DFT results

Within DFT (PBEsol), ScSi2 [P6/mmm] is found to have a lowest ω_opt(Γ) (< 0 if imaginary) of 136.8 cm^-1.
Within PET-OMat-S (machine-learned potential), orthorhombic Al4Cu2PtIr [Cmm2, no. 35] is found to have a mean atomic volume of 14 Å³/atom.
orthorhombic SnHfO4 [Cmmm, no. 65] (under biaxial strain of -0.75% in the (100) plane) was studied in r2SCAN meta-GGA, where its calculated band gap Eg equals 3.1 eV.
Within DFT (PBEsol), Ni6TaSb [Cmmm] (on the lattice of Ni6BiSb) is found to have a N(E) within ~0.2 eV of EF of 0.593 states/eV per atom.
AuAg [I41/amd] was studied in r2SCAN meta-GGA, where its ρλ perpendicular to the c-axis equals 10.67 10⁻¹⁶ Ω m² and its ρλ along the c-axis equals 8.573 10⁻¹⁶ Ω m².
Within rev-vdW-DF2, alpha-AuTi (uniaxial strain ε = +2.4% along [001]) (remark: without LO-TO splitting) is found to have a top zone-centre optical mode of 281 cm^-1.
Within r2SCAN+SOC, tetragonal Bi2LiLa [P4/nmm, no. 129] (remark: doubtful) is found to have a N(E) within ~0.2 eV of EF of 0.231 states/eV per atom.
monoclinic RbO2Cl [C2/c, no. 15] was studied in HSE06 hybrid DFT, where its calculated band gap Eg equals 4.7 eV.
Within PBEsol+DMFT, eta-Mn3N2 (uniaxial strain ε = -1.6% along [001]) is found to have a maximum dynamically screened moment of a d shell in the paramagnetic state of 4.167 μ_B and a largest unscreened (instantaneous) d-shell local moment of 4.276 μ_B.
orthorhombic NbLi3Se2Te2 [Cmm2, no. 35] was studied in DFT (PBEsol) (remark: doubtful: two programs disagree under PBEsol), where its mean atomic volume equals 32 Å³/atom.
Within r2SCAN meta-GGA, tetragonal InLaLi2O4 [I-42m, no. 121] is found to have a hole conductivity effective mass (directional harmonic mean) of 2.929 mₑ.
Within DFT (PBEsol), cubic In4Cr [Im-3m, no. 229] is found to have a lowest ω_opt(Γ) (< 0 if imaginary) of 35.29 cm^-1.
Within HSE06 hybrid DFT, orthorhombic Cu3PtRh2 [Amm2, no. 38] (remark: without LO-TO splitting) is found to have a top zone-centre optical mode of 231 cm^-1.
L12 Pt3Mn [Pm-3m, no. 221] (under biaxial strain of +1.6% in the (110) plane, other dimensions fixed) was studied in DFT (PBEsol), where its N(E) within ~0.2 eV of EF equals 0.832 states/eV per atom, its average Fermi velocity equals 3.998 10⁵ m/s, its spin polarization around the Fermi energy equals 26.37 %, its highest spin magnetic moment among all atomic sites equals 3.830 μ_B, its strain energy Es equals 12.71 meV per atom and its average in-plane stress (σxx + σyy)/2 (tensile > 0) equals 8.278 GPa. Experimentally, unstrained Pt3Mn (Cu3Au type, Pm-3m) has an ordered moment of 3.6 μB (for Mn, 77 K, neutron diffraction and magnetization).
orthorhombic Co4W2NbZrTa4 [Amm2, no. 38] (under biaxial strain of +1.5% in the (001) plane) was studied in r2SCAN meta-GGA, where its mean atomic volume equals 15 Å³/atom.
Within PBEsol+DMFT, orthorhombic AlNi4Y [Cmmm, no. 65] is found to have a maximum dynamically screened moment of a d shell in the paramagnetic state of 0.070 μ_B, a largest unscreened (instantaneous) d-shell local moment of 1.006 μ_B and a mass enhancement m*/m of 1.337.
tetragonal HgCd2S2Te [I-4m2, no. 119] was studied in DFT-LDA (remark: without LO-TO splitting), where its top zone-centre optical mode equals 268 cm^-1.
Within MACE-MPA-0 (machine-learned potential), Nb7Pt [I4/mmm] is found to have a VRH shear modulus G of 50.29 GPa, a VRH-averaged elastic modulus E of 140.0 GPa, an elastic stiffness coefficient c11 of 280.9 GPa, an elastic stiffness coefficient c12 of 203.9 GPa, an elastic stiffness coefficient c13 of 165.6 GPa and an elastic stiffness coefficient c33 of 315.6 GPa.
Within r2SCAN meta-GGA, tetragonal SnCuZnSiAs4 [I-4, no. 82] is found to have a mean atomic volume of 23 Å³/atom.
Within DSH, tetragonal CdNaCsS2 [I-4m2, no. 119] is found to have a calculated band gap Eg of 3.5 eV.
Within PET-OMAD-S (machine-learned potential), trigonal Ni2HfP2 [P-3m1, no. 164] is found to have a VRH shear modulus G of 67.60 GPa, a VRH-averaged elastic modulus E of 179.4 GPa, an elastic stiffness coefficient c11 of 272.1 GPa, an elastic stiffness coefficient c12 of 126.7 GPa, an elastic stiffness coefficient c13 of 118.4 GPa and an elastic stiffness coefficient c33 of 286.3 GPa.
Within r2SCAN meta-GGA, monoclinic HgBa2O2Br2 [C2/m, no. 12] (remark: without LO-TO splitting) is found to have a top zone-centre optical mode of 582 cm^-1.
Within r2SCAN+D3(BJ)-ATM, trigonal SnLi2F6 [P-31m, no. 162] is found to have a lowest ω_opt(Γ) (< 0 if imaginary) of 176.8 cm^-1, a mean electronic dielectric constant ε∞ of 2.178, a mean long-wavelength refractive index of 1.476 and an optical anisotropy Δn (ne − no) of 0.002.
Fe8Sb3As [I4mm] was studied in PBEsol+DMFT, where its calculated band gap Eg equals 0.0 eV.
tetragonal Ga2Ru2La [I4/mmm, no. 139] was studied in r2SCAN meta-GGA, where its mean atomic volume equals 19 Å³/atom.
rhombohedral Pb2AsI [R3m, no. 160] (constrained to the Ca2AsI lattice) was studied in r2SCAN meta-GGA, where its ⟨dNN⟩ equals 3.036 angstrom and its avg. NN distance at the Pb site (3 neighbors) equals 2.946 angstrom.
Sc4AlIn3O12 [P-1] was studied in SevenNet-0+D3(BJ) (machine-learned potential), where its bulk modulus B0 equals 159 GPa.
tetragonal CdNaAsO4 [I-4, no. 82] was studied in DFT-LDA, where its calculated band gap Eg equals 2.3 eV.
Within WC, orthorhombic PtIrW2 [Cmmm, no. 65] is found to have a N(E) within ~0.2 eV of EF of 0.601 states/eV per atom and an average Fermi velocity of 4.741 10⁵ m/s.
orthorhombic CuLa3Ge3 [Imm2, no. 44] (under biaxial strain of -3% in the (001) plane) was studied in r2SCAN meta-GGA (remark: without LO-TO splitting), where its top zone-centre optical mode equals 246 cm^-1.
Within DFT (PBEsol), tetragonal AuRb5I4 [I4/mmm, no. 139] (under biaxial strain of +1.5% in the (001) plane) is found to have a mean atomic volume of 48 Å³/atom.
Within r2SCAN+rVV10, monoclinic AlB2N3 [Cm, no. 8] (uniaxial strain ε = -1% along [100]) is found to have a lowest ω_opt(Γ) (< 0 if imaginary) of 157.0 cm^-1, an average lattice thermal conductivity at room temperature of 196.7 W/mK and an average κL at room temperature (isotopically pure) of 206.2 W/mK.